DFT results

formula; symmetry; theory; K0 [GPa]
Ca2MgS3; #164; PBEsol; 67
ZnAlNO; #29; SevenNet-l3i5 (machine-learned potential); 158
KNaCu2Se2; #164; PBEsol; 42
Pb2SbAsO4I2; #38; MACE-MPA-0+D3(BJ) (machine-learned potential); 51